Computed values

[r2SCAN] zirconium diboride/aluminum nitride (0001̄) Schottky contact: interface energy = 2.33 J/m²
[r2SCAN] Mo3Si on diamond(111): interface energy = 3.42 J/m²
[r2SCAN] TiNi₃/germanium(110) Schottky contact: interface energy = 0.90 J/m²
[r2SCAN] ScRu/gallium nitride (0001̄) Schottky contact: interface energy = 0.76 J/m²
[r2SCAN] Ti on β-Ga2O3(-201): interface energy = -4.92 J/m²
[r2SCAN] trichromium silicide/3C-SiC(110) Schottky contact: interface energy = 2.99 J/m²
[r2SCAN] Gd₃Si₅/c-BN(110) Schottky contact: interface energy = 2.08 J/m²
[r2SCAN] NbPt₂/boron arsenide (110) Schottky contact: interface energy = 1.54 J/m²
[r2SCAN] VSn₂/gallium arsenide (110) Schottky contact: interface energy = 0.86 J/m²
[r2SCAN] pentatantalum trisilicide/silicon(100) Schottky contact: interface energy = 1.63 J/m²
[r2SCAN] ScNiGa₂/aluminum nitride (101̄0) Schottky contact: interface energy = 1.53 J/m²
[r2SCAN] IrSn₂/germanium(110) Schottky contact: interface energy = 0.82 J/m²
[r2SCAN] Al on AlGaSb2(110): interface energy = 0.95 J/m²
[r2SCAN] ScCo/β-Ga₂O₃(2̄01) Schottky contact: interface energy = -2.54 J/m²
[r2SCAN] calcium/cadmium sulfide (101̄0) Schottky contact: interface energy = -5.03 J/m²
[r2SCAN] Mo₃Ga/germanium(110) Schottky contact: interface energy = 1.36 J/m²
[r2SCAN] ScGa/SiGe(100) Schottky contact: interface energy = -0.38 J/m²
[r2SCAN] α-FeSi₂/silicon(100) Schottky contact, with Bi segregation: interface energy = 1.27 J/m²
[r2SCAN] Pd₃B/SiGe(100) Schottky contact: interface energy = 0.19 J/m²
[r2SCAN] VIr₃/aluminum arsenide (001) Schottky contact: interface energy = 0.80 J/m²
[r2SCAN] YRh/AlGaN₂(0001) Schottky contact: interface energy = 0.86 J/m²
[r2SCAN] YPt₂/zinc telluride (110) Schottky contact: interface energy = 0.32 J/m²
[r2SCAN] hafnium/AlGaAs₂(110) Schottky contact: interface energy = -0.37 J/m²
[r2SCAN] iridium oxide/diamond(111) Schottky contact: interface energy = 2.34 J/m²